First-principles data

We ran DFT-LDA on GaAl2As3 [Imm2] and found that its hole effective mass (harmonic mean over directions) is 0.186 m_0.